DFT results

| formula | symmetry | case | functional | remark | result | experiment |
|---|---|---|---|---|---|---|
| BaZrFe4P4 | C2/m | - | PBE | - | shortest interatomic contact 2.152 Å | - |
| 1T-TaS2 | - | ultrathin sheet, 2-layer | rev-vdW-DF2 | - | N(E) within ~0.2 eV of EF 0.516 states/eV per atom | - |
| orthorhombic Nb2TaZrHfN5 | Imm2 | - | r²SCAN | - | average distance between Hf and its 6 nearest neighbours 2.203 Å | - |
| FeCoNi | P3m1 | Pt substituting for Fe, 1 in 9 | PBEsol | - | energy of substitution -0.42 eV | - |
| hexagonal FeNi | P-6m2 | (11-20) surface, 7.4 Å thick | PBEsol | - | work function φ 4.34 eV | - |
| tetragonal HgCd4Te5 | I-4 | (1 0 0) surface, 15.4 Å thick | PBE0@PBE | - | electron affinity χ 3.84 eV | - |
| ferroelectric orthorhombic ZrO2 | - | (1 0 0) surface, 7.9 Å thick | PBEsol | - | electron affinity χ 3.77 eV | ZrO2 (phase not stated): electron affinity 2.5 eV |
| tetragonal Ga2Sc2Mg | P4/mbm | (1 0 0) surface, 7.2 Å thick | LDA | - | theoretical energy band gap 0.00 eV | - |
| CuAu-type GaInAs2 | - | point defect S_As, 1 of 16 replaced | PBEsol | doubtful: it includes the strain energy of another functional's geometry | energy of substitution -0.03 eV | - |
| B4 MgSe | - | (11-20) surface, 6.3 Å thick | PBEsol | - | theoretical direct band gap 2.833 eV | bulk MgSe (zinc blende, F-43m): band gap 4.05 eV (300 K) |
| tetragonal Sc2O2Se | I4/mmm | point defect I_Se, 1 of 5 replaced | r²SCAN | - | theoretical largest gap near EF 1.570 eV; theoretical ε(lowest unoccupied) − ε(highest occupied) 0.000 eV | - |
| C40 TaGe2 | - | (0001) surface, 13.5 Å thick | PBEsol | - | work function φ 4.42 eV | - |
| α-MoTe2 | - | ultrathin sheet, 3-layer | LDA | doubtful | hole effective mass (harmonic mean over directions) 1.776 m₀ | - |
| tetragonal Na2KBN2 | I4/mmm | point defect Cu_Na, 1 of 10 replaced | r²SCAN | - | energy of substitution 1.40 eV | - |
| orthorhombic Al4GaAs5 | Imm2 | - | PBE+D3 | - | CBM effective mass 0.10 m₀ | - |
| rock salt MgO | - | (0 0 1) surface, 12.8 Å thick | PBE | - | E_vac − E_VBM 5.23 eV | MgO (Fm-3m): ionisation energy 9.1 eV (UPS) |
| SiGeC14 | Imm2 | - | PBEsol | doubtful: it includes the strain energy of another functional's geometry | formation energy 0.55 eV atom⁻¹ | - |
| cubic PbAg3 | Fm-3m | - | r²SCAN | - | volume 20.1 Å3/atom | - |
| monoclinic Zn4TeSSe2 | Cm | - | PBE | - | hole effective mass (harmonic mean over directions) 0.239 m₀ | - |
| bcc Fe | Im-3m | (111) surface, 4.0 Å film | PBEsol | - | surface energy 3.13 J/m2 | Fe (Im-3m): mean surface energy 2.1 J/m² (generally measured just below the melting point) |
| trigonal Al3NPAs | P3m1 | (11-20) surface, 7.3 Å thick | PBEsol | - | E_vac − E_VBM 5.32 eV | - |
| hexagonal AgScO2 | P63/mmc | - | PBE | - | a-axis lattice constant 3.236 Å; lattice constant c 12.45 Å | - |
| monoclinic AsSb3Se3Te3 | Cm | point defect As_Sb (q = 0) (site 3 of 3), 30-atom supercell | PBE+D3(BJ) | - | average outward displacement of the defect's nearest neighbors -0.089 Å; maximum host-atom displacement Δr_max 0.115 Å | - |
| tetragonal NiCoSi4 | P4/mmm | (1 0 1) surface, 12.3 Å thick | PBE | doubtful: it includes the strain energy of another functional's geometry | surface energy 1.34 J/m2 | - |
| tetragonal Mn2CaGe2 | I4/mmm | (1 0 0) surface, 5.9 Å thick | PBEsol | - | N(E) within ~0.2 eV of EF 0.666 states/eV per atom; degree of spin polarisation around EF -30.50 %; largest local spin magnetic moment μ_spin 2.838 μ_B | - |
| cubic Cu4ICl3 | P-43m | - | SCAN | - | CBM effective mass 0.25 m₀ | - |
| LaSO | Cmce | (110) surface, 8.2 Å film | PBE | - | electron affinity χ 1.85 eV | - |
| hexagonal ZrC | P63/mmc | - | MACE-MPA-0 (machine-learned potential) | - | elastic stiffness c44 129.5 GPa | - |
| tetragonal YLaB4C4 | P4/m | - | PBEsol | - | theoretical density 4.959 g cm⁻³; average nearest-neighbor distance 1.769 Å; a-axis lattice constant 5.364 Å; lattice constant c 3.713 Å; average distance between Y and its 16 nearest neighbours 2.752 Å; average distance between La and its 16 nearest neighbours 2.774 Å | - |
| monoclinic Sb2AsS2 | C2/m | point defect Sb_As (q = 0), 30-atom supercell | r²SCAN | - | average outward displacement of the defect's nearest neighbors 0.115 Å; maximum host-atom displacement Δr_max 0.124 Å | - |
| tetragonal GaScBa2O4F2 | I4/mmm | - | PBEsol | - | volume 13.7 Å3/atom | - |
| cubic PdAs2 | Pa-3 | (0 0 1) surface, 9.0 Å thick | r²SCAN | - | N(E) within ~0.2 eV of EF 0.473 states/eV per atom | - |